Simulation summary

Compound & Space group & Theory & Result \\
\hline
AsTe$_5$ & #65 & r2SCAN+rVV10 & average Bader volume of As 22.1 Å3; average Bader volume of Te 31.7 Å3 \\
CuAuZn & #107 & r²SCAN & average Bader volume of Cu 11.9 Å3; average Bader volume of Au 19.2 Å3; average Bader volume of Zn 11.5 Å3 \\